| crystal | symmetry | functional | result |
|---|---|---|---|
| RuRhO4 | #109 | DFT (r2SCAN) | unscreened Drude plasma energy 2.19 eV; smallest eigenvalue of the unscreened plasma frequency tensor 1.66 eV; lowest plasmon frequency 9.92 eV; solar absorptance at zero transmittance 58 %; visible light transmittance of a 10 nm film 54 %; energy width ΔE of the hyperbolic window 0.00 eV |
| BiPd12Sc3 | #123 | DFT (r2SCAN) | unscreened Drude plasma energy 3.16 eV; smallest eigenvalue of the unscreened plasma frequency tensor 2.66 eV; lowest plasmon frequency 9.10 eV; solar absorptance at zero transmittance 43 %; visible light transmittance of a 10 nm film 13 %; energy width ΔE of the hyperbolic window 0.00 eV |
| Pd4TiZr5 | #123 | DFT (r2SCAN) | unscreened Drude plasma energy 3.91 eV; smallest eigenvalue of the unscreened plasma frequency tensor 2.48 eV; lowest plasmon frequency 11.68 eV; localized surface plasmon resonance quality factor −ε1/ε2 at 633 nm 0.64; solar absorptance at zero transmittance 35 %; visible light transmittance of a 10 nm film 34 % |
| SnHf3N2 | #194 | DFT (r2SCAN) | unscreened Drude plasma energy 3.85 eV; smallest eigenvalue of the unscreened plasma frequency tensor 3.50 eV; lowest plasmon frequency 16.08 eV; localized surface plasmon resonance quality factor −ε1/ε2 at 633 nm 0.25; solar absorptance at zero transmittance 39 %; visible light transmittance of a 10 nm film 17 % |
| Nb5RaO8 | #83 | DFT (r2SCAN) | unscreened Drude plasma energy 2.27 eV; smallest eigenvalue of the unscreened plasma frequency tensor 2.03 eV; lowest plasmon frequency 2.97 eV; interband transition threshold 0.63 eV; width Δ(ħω) of the transparency band above the plasmon 0.00 eV; solar absorptance at zero transmittance 66 % |
| AlZr5 | #123 | DFT (r2SCAN) | unscreened Drude plasma energy 4.41 eV; smallest eigenvalue of the unscreened plasma frequency tensor 3.43 eV; lowest plasmon frequency 16.31 eV; localized surface plasmon resonance quality factor −ε1/ε2 at 633 nm 0.22; solar absorptance at zero transmittance 37 %; visible light transmittance of a 10 nm film 24 % |
| Zn3ZrSc2 | #123 | DFT (r2SCAN) | unscreened Drude plasma energy 3.39 eV; smallest eigenvalue of the unscreened plasma frequency tensor 2.92 eV; lowest plasmon frequency 13.99 eV; solar absorptance at zero transmittance 48 %; visible light transmittance of a 10 nm film 24 %; energy width ΔE of the hyperbolic window 0.00 eV |
| Y3Pd7Ga4 | C2/m | DFT (r2SCAN) | unscreened Drude plasma energy 3.24 eV; smallest eigenvalue of the unscreened plasma frequency tensor 2.70 eV; lowest plasmon frequency 12.75 eV; localized surface plasmon resonance quality factor −ε1/ε2 at 633 nm 0.23; solar absorptance at zero transmittance 40 %; visible light transmittance of a 10 nm film 27 % |